RbS₄Y₃ (space group No. 194)
functional: r²SCAN
resistivity at 300 K of a square wire 8 nm wide in r2SCAN, with any correction for spin-orbit coupling: 73.6 μΩ cm
Drude lifetime of the electrons at 300 K in r2SCAN, with any correction for spin-orbit coupling: 5.2 fs
phonon-limited resistivity at 77 K by Ziman's formula in r2SCAN, with any correction for spin-orbit coupling: 14.90 μΩ cm
plasma energy in r2SCAN, with any correction for spin-orbit coupling: 3.35 eV
rise of the phonon-limited resistivity with temperature at 300 K in r2SCAN, with any correction for spin-orbit coupling: 0.357 % per K
ratio of the highest to the lowest resistivity by direction: 8.47